Simulation summary

A surface Hf atom (bonded to 6 O, and to Cl of the adsorbate; 1.3 Å below the adsorbate-free surface's top heavy atom; one of 3 alike) beside the adsorbed product of the step TiCl3* → TiCl2* + Cl* (earlier: TiCl4 dissociates at its bond to Cl) on HfO$_{2}$(-111) (monoclinic, clean surface) (adsorbed at a surface density of 0.76 × 10¹⁴ per cm²) was studied in r²SCAN+rVV10 (remark: the product may have lower forms), where its shortest Hf–O bond length equals 2.01 Å, its length of the longest hafnium–oxygen bond equals 2.24 Å and its substrate–adsorbate bond distance d(Hf–Cl) equals 2.69 Å.
A Hf atom (bonded to 4 O, and to 3 N of the surface) of intact adsorbed Hf(OMe)4 on TiN(111) with a full NH adlayer extending the nitrogen sublattice (adsorbed at a surface density of 1.08 × 10¹⁴ per cm²) was studied in r²SCAN+rVV10 (remark: an idealized termination), where its shortest Hf–O bond length equals 2.01 Å, its length of the longest hafnium–oxygen bond equals 2.07 Å, its shortest Hf–N bond length to the surface equals 2.38 Å, its d$_{max}$(Hf–N) to the surface equals 2.53 Å and its z − z(top heavy atom of the adsorbate-free surface) equals 1.8 Å.